* tetragonal Co5SbTe2 (space group #139): DFT (LDA) density of states within about 0.2 eV of the Fermi energy 1.528 states/eV per atom
* tetragonal yttrium zinc germanide YZn2Ge (space group #123), +0.8% (001) biaxial strain: MN12-SX density of states within about 0.2 eV of the Fermi energy 0.260 states/eV per atom, ⟨v_F⟩ 10.55 10⁵ m/s
* cubic Mg-Sr compound Mg3Sr (space group #225): DFT-HSE06 density of states within about 0.2 eV of the Fermi energy 0.512 states/eV per atom, ⟨v_F⟩ 6.861 10⁵ m/s
* tetragonal Sc-Mo-Al compound ScMo2Al4 (space group #139): MS2 density of states within about 0.2 eV of the Fermi energy 0.461 states/eV per atom
* orthorhombic niobium molybdenum nitride NbMoN (space group #31): HISS density of states within about 0.2 eV of the Fermi energy 0.493 states/eV per atom
* Pt2Mo-type VNi2: DFT (LDA) density of states within about 0.2 eV of the Fermi energy 0.859 states/eV per atom, ⟨v_F⟩ 3.508 10⁵ m/s
* orthorhombic Ti-Ru-Cu compound Ti4Ru3Cu (space group #47): DFT-r2SCAN density of states within about 0.2 eV of the Fermi energy 0.604 states/eV per atom
* W2SnS4Se2 (space group P3m1): DFT (LDA) density of states within about 0.2 eV of the Fermi energy 0.174 states/eV per atom
* monoclinic chromium copper telluride CrCuTe4 (space group #10), -3% (100) biaxial strain: r²SCAN+rVV10 density of states within about 0.2 eV of the Fermi energy 0.355 states/eV per atom, spin polarization near E_F -25.21 %, largest local magnetic moment (spin contribution) 3.030 Bohr magnetons, elastic strain energy 14.22 meV per atom, mean biaxial stress (tension positive) -2.851 GPa
* trigonal VTaCSe2 (space group #156), +0.75% (11-20) biaxial strain: vdW-DF-C09 density of states within about 0.2 eV of the Fermi energy 0.229 states/eV per atom, elastic strain energy 0.919 meV per atom, mean biaxial stress (tension positive) 1.232 GPa
* RuPdGaAl (space group F-43m): DFT-HSE06 density of states within about 0.2 eV of the Fermi energy 0.285 states/eV per atom, ⟨v_F⟩ 5.825 10⁵ m/s, polycrystalline shear modulus in the Voigt-Reuss-Hill approximation 83.47 GPa, polycrystalline Young's modulus (Hill) 220.0 GPa, elastic tensor component C11 280.8 GPa, elastic tensor component C12 161.2 GPa
* monoclinic osmium selenide Os2Se5 (space group #12): DFT-HSE06 (remark: doubtful) density of states within about 0.2 eV of the Fermi energy 0.272 states/eV per atom
* orthorhombic molybdenum zirconium nitride MoZr2N (space group #71): optPBE-vdW density of states within about 0.2 eV of the Fermi energy 0.740 states/eV per atom, ⟨v_F⟩ 2.990 10⁵ m/s
* trigonal strontium lutetium zinc silicide SrLuZn2Si2 (space group #164), with the lattice vectors of SrLaZn2Si2: HSE12s density of states within about 0.2 eV of the Fermi energy 0.407 states/eV per atom
* tetragonal Sr2Au2GeSi (space group #99): DFT-PBEsol density of states within about 0.2 eV of the Fermi energy 0.573 states/eV per atom, polycrystalline shear modulus in the Voigt-Reuss-Hill approximation 24.15 GPa, polycrystalline Young's modulus (Hill) 62.64 GPa, elastic tensor component C11 93.97 GPa, elastic tensor component C12 23.00 GPa, elastic tensor component C13 42.02 GPa
* hexagonal La-Cu-In compound LaCu2In3 (space group #191): DFT-PBEsol density of states within about 0.2 eV of the Fermi energy 0.380 states/eV per atom, polycrystalline shear modulus in the Voigt-Reuss-Hill approximation 42.86 GPa, polycrystalline Young's modulus (Hill) 109.3 GPa, elastic tensor component C11 128.2 GPa, elastic tensor component C12 55.21 GPa, elastic tensor component C13 54.27 GPa
* hexagonal Mg-Ni-In compound MgNi2In (space group #194): HSE03 (remark: doubtful) density of states within about 0.2 eV of the Fermi energy 0.512 states/eV per atom
* rhombohedral Ga3Al2AsSb4 (space group #160), uniaxial strain ε = -2.4% along [0001]: DFT-PBEsol density of states within about 0.2 eV of the Fermi energy 0.053 states/eV per atom, elastic strain energy 4.820 meV per atom, stress along the uniaxial loading direction (positive for tension) -2.297 GPa
* cubic Co-Zn-Sn compound Co2ZnSn (space group #225), +0.8% (110) biaxial strain: DFT-r2SCAN density of states within about 0.2 eV of the Fermi energy 0.524 states/eV per atom, ⟨v_F⟩ 5.521 10⁵ m/s, spin polarization near E_F -4.76 %, largest local magnetic moment (spin contribution) 0.756 Bohr magnetons, elastic strain energy 1.587 meV per atom, mean biaxial stress (tension positive) 2.236 GPa
* tetragonal calcium copper oxide CaCuO2 (space group #123), -1.6% (110) biaxial strain: DFT-r2SCAN density of states within about 0.2 eV of the Fermi energy 0.171 states/eV per atom, ⟨v_F⟩ 6.827 10⁵ m/s, orientationally averaged unscreened plasma frequency 4.420 eV, direction-averaged resistivity scaling figure of merit (ρ_0λ) 18.05 10⁻¹⁶ Ω m², elastic strain energy 5.509 meV per atom, mean biaxial stress (tension positive) -4.901 GPa
* cubic silicon monotelluride (SiTe) (space group #225): r²SCAN+rVV10 density of states within about 0.2 eV of the Fermi energy 0.237 states/eV per atom, ⟨v_F⟩ 7.260 10⁵ m/s, relative energy vs. the Cmc21 polymorph 277.8 meV per atom
* tetragonal Ti2Pd2NiCuZn2 (space group #115): DFT-HSE06 density of states within about 0.2 eV of the Fermi energy 0.582 states/eV per atom
* orthorhombic Mg-Sn-Bi compound MgSn2Bi2 (space group #36), with the lattice vectors of MgSn2Sb2: DFT-HSE06 density of states within about 0.2 eV of the Fermi energy 0.265 states/eV per atom
* tetragonal Mo-Ru-Cu compound MoRu3Cu2 (space group #123): DFT-HSE06 density of states within about 0.2 eV of the Fermi energy 1.029 states/eV per atom
* tetragonal K2WOCl5 (space group #107): BLYP density of states within about 0.2 eV of the Fermi energy 0.418 states/eV per atom
* orthorhombic Mo-Ru-Cu compound Mo3Ru2Cu3 (space group #38): DFT-PBEsol density of states within about 0.2 eV of the Fermi energy 0.843 states/eV per atom, polycrystalline shear modulus in the Voigt-Reuss-Hill approximation 55.55 GPa, polycrystalline Young's modulus (Hill) 154.7 GPa, Poisson's ratio ν_H in the Hill approximation 0.393, aggregate compressional wave velocity V_P 5.491 km s⁻¹, isotropic aggregate V_S 2.309 km s⁻¹
* tetragonal Au-Pd-Zn compound Au2PdZn (space group #123): SOGGA density of states within about 0.2 eV of the Fermi energy 0.314 states/eV per atom, polycrystalline shear modulus in the Voigt-Reuss-Hill approximation 37.97 GPa, polycrystalline Young's modulus (Hill) 106.3 GPa, elastic tensor component C11 207.6 GPa, elastic tensor component C12 152.0 GPa, elastic tensor component C13 172.0 GPa
* orthorhombic scandium nickel germanide Sc2Ni2Ge (space group #71): optB88-vdW density of states within about 0.2 eV of the Fermi energy 0.805 states/eV per atom
* orthorhombic titanium platinum boride Ti3PtB4 (space group #47), with the lattice vectors of V3PtB4: r²SCAN+SOC density of states within about 0.2 eV of the Fermi energy 0.345 states/eV per atom
* tetragonal Ti-Ir-Pt compound TiIrPt2 (space group #123): DFT-HSE06 density of states within about 0.2 eV of the Fermi energy 0.487 states/eV per atom, ⟨v_F⟩ 4.577 10⁵ m/s
* rhombohedral Sr-Mg-Cu-Ga compound SrMgCuGa (space group #160): DFT-PBEsol density of states within about 0.2 eV of the Fermi energy 0.634 states/eV per atom, polycrystalline shear modulus in the Voigt-Reuss-Hill approximation 21.23 GPa, polycrystalline Young's modulus (Hill) 53.91 GPa, elastic tensor component C11 99.12 GPa, elastic tensor component C12 26.73 GPa, elastic tensor component C13 22.10 GPa
* tetragonal strontium zinc silicide SrZnSi (space group #109): OFR2 density of states within about 0.2 eV of the Fermi energy 0.474 states/eV per atom